DFT results

At the DFT (r2SCAN) level, Sc2ZnAs (Amm2) shows a shear modulus of 59.2 GPa, a Young's modulus of 146 GPa, a Poisson ratio of 0.23, a density of 5.04 g/cm³, a hydrostatic bulk modulus of 91.8 GPa and a universal anisotropy index of 0.65.

According to DFT (r2SCAN), ZrFe₃Si₂ (C2/m, #12) has an electrons per atom (filled shells, Zr 4d) of 3.2, a band centre from the Fermi level (filled shells, Zr 4d) of -2.56 eV, an electrons per atom (filled shells, Fe 3d) of 6.8, a band centre from the Fermi level (filled shells, Fe 3d) of -2.68 eV, an electrons per atom (filled shells, Si 3p) of 3.1 and a band centre from the Fermi level (filled shells, Si 3p) of -3.89 eV.

According to DFT (r2SCAN), La₂NiAg (P2₁/m, #11) has a calculated band gap of 0.0 eV.

At the DFT (r2SCAN) level, the 121Sb Mössbauer spectrum of Ca₂MgPt₄Sb₃ (P4̄m2, #115) shows a mean isomer shift against InSb of 2.03 mm/s.

According to DFT (r2SCAN), Ca2Mg3Zn (P63/mmc) has an electrons per atom (filled shells, Zn 3d) of 10 and a band centre from the Fermi level (filled shells, Zn 3d) of -7.12 eV.

At the DFT (r2SCAN) level, MnCoGe (P6̄2m, #189) shows a quadrupole coupling size (Co) of 40.2 MHz and a highest NQR line (Co) of 8.25 MHz.

At the DFT (r2SCAN) level, Zr₃Ti₂Ir₃ (P6₃/mcm, #193) shows a plasma frequency of 2.43 eV, a rms Fermi velocity of 2.18 ×10⁵ m/s, a resistivity times mean free path of 20.3 ×10⁻¹⁶ Ω m², a lowest plasma frequency of 1.91 eV, a highest plasma frequency of 3.22 eV and a resistivity times mean free path along best axis of 13.0 ×10⁻¹⁶ Ω m².

At the r²SCAN+rVV10 level, Ag₂SbSeS₂ (Cmc2₁, #36) shows a unscreened plasma energy of free electrons of 1.31 eV, a least unscreened plasma energy over polarisations of 0.37 eV, a lowest plasmon of 15.50 eV, a sunlight absorbed by an opaque piece of 73 %, a daylight through a 10 nm film of 62 % and a width of hyperbolic range of 0.09 eV.

At the DFT (r2SCAN) level, Y₄Ni₂C₅ (Pmm2, #25) shows a shear modulus of 91.1 GPa, a Young's modulus of 224 GPa, a Poisson ratio of 0.23, a density of 5.67 g/cm³, a hydrostatic bulk modulus of 138 GPa and a universal anisotropy index of 0.11.

According to r²SCAN+U+rVV10, TlMnBr₄ (P1̄, #2) has a hole density of states mass of 3.4 m_e, an effective density of valence states at 300 K of 1.6e+20 per cm³ and a distance to the next valence band of its spin of 0.15 eV.

At the DFT (r2SCAN) level, the 237Np Mössbauer spectrum of CsBaNpBr6 (P-31c) shows an isomer shift against NpAl2 (Np) of 29 mm/s.

At the r²SCAN+rVV10 level, K₂As₂P (Fmmm, #69) shows an energy above hull of 19 meV/atom, a cohesive energy of 2.82 eV/atom and a density of 2.88 g/cm³.

At the DFT (r2SCAN) level, Sc₃NiRu₂ (P4/mmm, #123) (remark: metallic, and in good metals electrons carry most of the heat) shows an electronic thermal conductivity by Wiedemann Franz at 300 K of 110 W/(m K), a bulk over shear modulus of 2.16, a longitudinal sound speed of 5.73 km/s, a transverse sound speed of 3.07 km/s, a mean sound speed of 3.43 km/s, a Debye temperature of 404 K and a minimum lattice thermal conductivity of 1.0 W/(m K).

At the DFT (r2SCAN) level, BaAg₄Sn₆ (P6̄m2, #187) shows a volume of 25 Å³ per atom.

At the r²SCAN+U level, Ni(NO3)2 (Pa-3) shows a field gradient Vzz (Ni) of 0.00 ×10²¹ V/m², a field gradient Vzz (N) of -1.04 ×10²¹ V/m², a field gradient's asymmetry (N) of 0.00, a quadrupole coupling size (N) of 0.514 MHz, a highest NQR line (N) of 0.385 MHz and a field gradient Vzz (O) of 21.6 ×10²¹ V/m².

According to DFT (r2SCAN), Cu₅Au₂Zn₄ (C2/m, #12) has an interband ε2 (3 eV) of 9.9 and an interband ε2 (5 eV) of 4.8.